Simulation summary

crystal & space group & theory & result \\
\hline
In₇Ba & P4/mmm & r2SCAN & plasma frequency ω_p 4.98 eV; Fermi-surface rms average of v_F 9.84 ×10⁵ m/s; resistivity–mean free path product (ρλ) 21.7 ×10⁻¹⁶ Ω m²; lowest free-carrier plasma energy 2.47 eV; maximum plasma energy ħω_p 5.84 eV; ρλ product along the best axis 16.4 ×10⁻¹⁶ Ω m² \\
L12 Mg3In & Pm-3m & r2SCAN & plasma frequency ω_p 7.79 eV; Fermi-surface rms average of v_F 11.7 ×10⁵ m/s; resistivity–mean free path product (ρλ) 9.69 ×10⁻¹⁶ Ω m² \\
NbCo3 & P63/mmc & r2SCAN & plasma frequency ω_p 2.66 eV; Fermi-surface rms average of v_F 2.39 ×10⁵ m/s; resistivity–mean free path product (ρλ) 19.6 ×10⁻¹⁶ Ω m²; lowest free-carrier plasma energy 2.57 eV; maximum plasma energy ħω_p 2.82 eV; ρλ product along the best axis 15.9 ×10⁻¹⁶ Ω m² \\
Zn₃La & Cmcm & r2SCAN & plasma frequency ω_p 3.52 eV; Fermi-surface rms average of v_F 3.33 ×10⁵ m/s; resistivity–mean free path product (ρλ) 14.8 ×10⁻¹⁶ Ω m²; lowest free-carrier plasma energy 3.18 eV; maximum plasma energy ħω_p 3.93 eV; ρλ product along the best axis 13.4 ×10⁻¹⁶ Ω m² \\